Calculated properties

Crystal & Symmetry & Method & T_c (μ* = 0.10) [K] & T_c (μ* = 0.16) [K] \\
\hline
L12 TiPt3 & Pm-3m & PBEsol + spin-orbit coupling & 0.00 & 0.00 \\
hexagonal dihafnium sulfide & P63/mmc & DFT (r2SCAN) & 0.00 & 0.00 \\